DFT results

formula & system & functional & remark & ΔBE(Zn 2p) relative to the Zn mean in the defect-free film [eV] \\
\hline
amorphous InGaZnO4 & Zn atom (neighbours O at 1.92, 1.94, 1.96 and 2.15 Å; nearest metal In at 2.88 Å; 3.4 Å from the defect) at an O vacancy (charge +2; the missing O was bonded to 2 Ga and 1 Zn; nearest metals Zn at 1.8 Å, Ga at 2.2 Å, Ga at 2.3 Å, Zn at 2.9 Å and Zn at 3.4 Å) & HSE06 ΔSCF on r²SCAN geometries & not checked against measurements; a learned potential made the glass; without the cell's charged background, about 0.2 eV higher per unit of positive charge & -0.13 \\